Computed values

compound; system; method; remark; log10 of net reaction events per site per second at 150 °C, disregarding competing reactions; log10 of net reaction events per site per second at 250 °C, disregarding competing reactions; log10 of net reaction events per site per second at 350 °C, disregarding competing reactions
amorphous SiO2 with 4.1 OH/nm²; "reaction O-H* + Ru(PhEt)(Et-chd) → O-Ru(PhEt)(Et-chd·H)* (Ru(PhEt)(Et-chd) = (1-ethyl-1,4-cyclohexadiene)(ethylbenzene)ruthenium) at a full inhibitor layer of bis(dimethylamino)dimethylsilane (bound by SiMe2(NMe2)2 + H* → SiC4H12N* + C2H7N; 2.1 per nm²), less one molecule per cell,, A = 1.45 nm², P = 10 Pa"; transition-state theory on optB88-vdW//r²SCAN+rVV10; "not checked against measurements; a spectator ligand has slipped on or left its metal; one patch of a glass that a learned potential made; the product can fall back, so it assumes a further step that takes 1 s; the reference layer relaxed to a lower form; the slab has a lower form; with estimated vibrations"; -12.9; -13.0; -13.6